Computed values

Calculations on the gas-phase reaction Si(NHEt)(OMe)3 → Si(NH2)(OMe)3 + C2H4 with transition-state theory on PBE0-D3(BJ) (remark: not checked against measurements) yield a decadic logarithm of k∞ in s⁻¹ at a temperature of 200 °C of -19.5, a decadic logarithm of k∞ in s⁻¹ at a temperature of 300 °C of -13.8 and a decadic logarithm of k∞ in s⁻¹ at a temperature of 400 °C of -9.7. With PBE0-D3(BJ)//ωB97X-D3(BJ), we obtain for the gas-phase dissociative ionization e⁻ + ZrCp(NH2) → Zr(NH2) + Cp⁺ + 2 e⁻ (remark: not checked against measurements; a ground state's spin is unsure) a thermochemical onset at 0 K of 12.90 eV. With RPBE on rescaled r2SCAN geometries, we obtain for the N interstitial (N_i) in cubic molybdenum in Im-3m (N absorbed from N2 gas into its preferred site, coordinated to 6 Mo) (remark: the same calculation in r2SCAN missed its lab check on heats of solution) an energy of solution ΔE_sol (ZPE not included) of 0.95 eV and a ZPE-corrected solution energy (ZPE from r2SCAN) of 0.97 eV. With r²SCAN, we obtain for substitutional Sn on the Hf site complexed with substitutional N on the O site (SnHf–NO) in monoclinic hafnium dioxide (charge +4, at a 3-fold site of O, C1 symmetry, local vibrational mode: the 2nd highest of 2, an asymmetric O-N-O stretch) (remark: its lab check passed, but had no case like this) a ν_harm of 909 1/cm, a harmonic vibrational frequency with the defect's ¹⁴N replaced by ¹⁵N of 891 1/cm and a harmonic vibrational frequency with ¹⁸O substituted for ¹⁶O at an O site 1.38 Å from the defect N atom of 895 1/cm. Calculations on Si on Ga's site next to interstitial O in β-Ga2O3 in C2/m (charge -1, on the Ga site with 4 O at 1.84 to 1.87 Å, atom: O with 1 Si at 1.70 Å, 2 Ga at 1.90 to 2.02 Å and 1 O at 2.22 Å, part of the defect) with HSE06 ΔSCF on r2SCAN geometries (remark: such values missed their lab check) yield an O 1s core-level binding energy shift relative to the average over O sites in the perfect crystal of -1.87 eV. Calculations on the dissociation of gaseous CF3⁺ into CF2 and F⁺ with ωB97M-V//ωB97X-D3(BJ) (remark: not checked against measurements) yield an E_diss at 0 K of 12.05 eV. With HSE, we obtain for an O vacancy with added 2 F near the interface of amorphous Al2O3 on amorphous SiO2 (1.2 Å into the amorphous Al2O3 from interface 1) (remark: one site in one model; includes a wider rearrangement of the stack; not checked against measurements) an EB (bound if positive) relative to 2 separate interstitial F atoms at 5.1 Å in a-Al2O3, for EF = E_CBM(a-Al2O3) of -0.60 eV. Calculations on the gas-phase dissociation ZnEt(iBu) → Zn(iBu) + C2H5 with r2SCAN-D4//ωB97X-D3(BJ) (remark: not checked against measurements) yield a bond cleavage energy at 0 K of 2.59 eV.